Ge-centred dangling bond with Si₂Ge back-bonds near the SiO2/Si0.75Ge0.25(001) interface with Si0.75Ge0.25 at its own relaxed lattice constant, 0.9 Å from interface 1 on the Si0.75Ge0.25 side by DFT-r2SCAN (remark: one site in one model; one charge is only metastable; a lower electronic state wasn't relaxed; the same calculation in HSE06 failed its lab check on Si and SiC) => thermodynamic charge-state transition energy (+1/0) from the valence band top of Si0.75Ge0.25 -0.36 eV
interstitially incorporated H close to where the HfO2/SiO2 stack meets a strained Si0.75Ge0.25(001) layer pseudomorphic to Si, site in Si0.75Ge0.25, distance to interface 4 = 0.5 Å, lower (001) face next to SiO2, q = +1: bound to 1 Si, q = -1: bound to 1 Si by TASK (remark: one site in one model; a metastable level in HSE06; the same calculation in HSE06 missed its lab check) => thermodynamic charge-state transition energy (+1/0) from the valence band top of Si0.75Ge0.25 0.37 eV
Si vacancy near the interface of pseudomorphic Si0.75Ge0.25 on Si(001), 2.1-Å depth into Si0.75Ge0.25 relative to interface 1, bonded to 4 Si atoms by DFT-r2SCAN (remark: one site in one model; the same calculation in HSE06 missed its lab check) => thermodynamic charge-state transition energy (-1/-2) from the valence band top of Si0.75Ge0.25 0.40 eV